| Crystal | Space group | System | Method | Remark | Result | observed |
|---|---|---|---|---|---|---|
| Al2TeSe | R3m | - | HSE | - | calculated band gap 1.61 eV | - |
| Co₃NiCu₂ | C2/m | - | GGA-PBEsol | - | net magnetic moment 0.90 μB/atom | - |
| Al₃BN₄ | P4̄2m | neutral hydrogen at an interstitial site (Hᵢ), biaxially strained by +2.4% in the (001) plane, supercell of 32 atoms, pure-element chemical potentials | PW91 | doubtful: it includes the strain energy of another functional's geometry | formation energy 1.43 eV | - |
| rutile tin dioxide | P4₂/mnm | (001) face, 8.0-Å-thick slab | revPBE+D3(BJ) | - | ionization energy 6.53 eV | SnO2 (P42/mnm): ionisation energy = 7.9 eV |
| HgZnC2O6 | R-3 | Li substituting for Hg, 1 in 4 | GGA-PBE | - | substitution energy -2.33 eV | - |
| hafnium oxide | P4₂/nmc | (100) face, 9.0-Å-thick slab | LDA | doubtful: it includes the strain energy of another functional's geometry | surface energy 1.81 J/m2 | - |
| BiSbTe3 | R3m | sheet, 3 layers | LDA | - | mean electron effective mass 0.08 m_e | - |
| K2CdZnBi2 | P-6m2 | (11-20) surface, 9.6 Å film | PBE+D4 | - | electron affinity 3.18 eV | - |